With LDA, we obtain for Pb incorporated on the Bi sublattice in BiTeSe4 in P-1, No. 2 (sublattice concentration 1/6) a N(E) within ~0.4 eV of EF of 0.543 states/eV per atom.
Calculations on a neutral Mg-on-Zr antisite in Mg2ZrO4 in Fd-3m (28-atom cell) with r2SCAN0 yield a calculated largest spacing between adjacent energy levels near the Fermi level of 4.454 eV, a calculated energy gap between occupied and unoccupied states of 1.766 eV, a net spin magnetization integrated over the cell of 2 μ_B and a max. atomic spin moment ms of 0.465 μ_B.
Calculations on Mn incorporated on the In sublattice (3-fold site) in In3Se4 in R-3m, No. 166 (sublattice concentration 1/12) with r2SCAN+D3(BJ) yield a unit cell dimension a of 3.985 angstrom, a c lattice constant of 38.08 angstrom, an average distance from the dopant site to its 3 nearest neighbors of 2.561 angstrom and a relative change in mean atomic volume of -1.025 %.
With HSE06, we obtain for the neutral Cu vacancy in TiCu2Ge in P4/mmm, No. 123 (32-atom cell, μi = μi(pure element)) (remark: doubtful: it includes the strain energy of another functional's geometry) an E_form of 0.99 eV.
Calculations on SrGe2 (strontium digermanide) in R-3m, No. 166 with HSE06 (remark: doubtful: it includes the strain energy of another functional's geometry) yield a formation energy per atom of -0.50 eV/atom.
Calculations on an isolated sheet of ScBi2SbTe6 in Pm, No. 6 (2 ML) with HSE06+D3 yield a calculated Eg^dir of 1.228 eV.
Calculations on Mg2Rh3In in Cmmm, No. 65 with PBEsol yield a θD^el of 394.7 K.
Calculations on the (10-10) surface of ThPtIn in P-62m (13.0 Å film) with r2SCAN yield a N(E) within ~0.2 eV of EF of 0.643 states/eV per atom.